Calculations on the complex formed by oxygen in an interstitial position and a monovacancy (O_i–Vac_Si) in Si-I (charge +1, spin 1/2, about C2v symmetry, nucleus: Si with 4 Si at 2.35 to 2.37 Å, 3.63 Å from the atom with the most spin, mean of 4 alike) with r2SCAN on HSE06 geometries (remark: the isotropic part lacks core polarization) yield an isotropic part of the ²⁹Si hyperfine tensor of -19.8 MHz and an anisotropic HF interaction constant b for ²⁹Si (defined by A∥ = a + 2b) of -1.85 MHz.
With HSE06 hybrid DFT, we obtain for the complex formed by a carbon vacancy defect and oxygen incorporated on the carbon sublattice (Vac_C–O_C) in 4H-SiC (4H polytype, charge +1, spin 1/2, on the hexagonal site of C and the quasi-cubic site of C, about Cs symmetry, nucleus: Si with 2 C at 2.02 to 2.03 Å and 3 Si at 2.35 to 2.63 Å, 2.62 Å from the atom with the most spin) (remark: the isotropic part lacks core polarization) an isotropic part of the ²⁹Si hyperfine tensor of 95.9 MHz and an anisotropic HF interaction constant b for ²⁹Si (defined by A∥ = a + 2b) of -8.32 MHz.